Simulation summary

InAs (100) [F-43m] with a CoCr2O4 (100) [Fd-3m] overlayer, fit 2 / r²SCAN+rVV10 with HSE06 band edges / ΔEv (CoCr2O4 relative to InAs): -1.17 eV / ΔEc (CoCr2O4 relative to InAs): 2.39 eV
PtTa/amorphous SiO2 interface / DFT (r2SCAN) (remark: a learned potential made the glass) / effective work function (EWF): 4.29 eV / workfunction of the detached gate metal: 4.38 eV / work per unit area to separate the interface without relaxation: 1.32 J m-2
Pt3Tc on amorphous SiO2 / DFT (r2SCAN) (remark: a learned potential made the glass) / effective work function (EWF): 4.93 eV / workfunction of the detached gate metal: 5.14 eV / work per unit area to separate the interface without relaxation: 0.617 J m-2
Cs2HgO2 (001) [I4/mmm] on top of Ge (100) [Fd-3m] / r²SCAN+rVV10 / W_sep: 0.211 J m-2 / smallest cross-interface atomic separation: 3.49 Å / interface dipole (ID): -1.50 eV
TiC (100) [Fm-3m] on top of LiTl (100) [Pm-3m] / r²SCAN+rVV10 / W_sep: 1.49 J m-2 / smallest cross-interface atomic separation: 2.11 Å / contact potential difference Φ(TiC) − Φ(LiTl): 1.98 eV
KBr (001) covered by In (101) / r²SCAN+rVV10 with HSE06 band edges / Schottky barrier Φn: 2.31 eV
ZnTe (110) [F-43m] with a BaHCl (001) [P4/nmm] overlayer, fit 2 / r²SCAN+rVV10 with HSE06 band edges / ΔEv (BaHCl relative to ZnTe): -1.07 eV / ΔEc (BaHCl relative to ZnTe): 1.33 eV
Au (111) [Fm-3m] on top of BeP2 (110) [C2/c] / r²SCAN+rVV10 (remark: this method failed a lab check: work of separation) / W_sep: 1.49 J m-2
BeO (10-10) [P6_3mc] on top of GeO2 (101) [P4_2/mnm] / r²SCAN+rVV10 / W_sep: 1.92 J m-2 / smallest cross-interface atomic separation: 1.59 Å / interface dipole (ID): -0.505 eV
RuSb2 (010) [Pnnm] on top of MgNb2O6 (100) [Pbcn] / r²SCAN+rVV10 / W_sep: 0.552 J m-2 / smallest cross-interface atomic separation: 2.40 Å / interface dipole (ID): 1.45 eV
K2Se (110) [Fm-3m] on top of FeP2 (001) [Pnnm], fit 2 / r²SCAN+rVV10 / W_sep: 0.891 J m-2 / smallest cross-interface atomic separation: 2.45 Å / interface dipole (ID): -2.22 eV
IrPt/amorphous SiO2 interface / r²SCAN with HSE06 band edges (remark: a learned potential made the glass; doubtful) / Schottky barrier Φp: 4.20 eV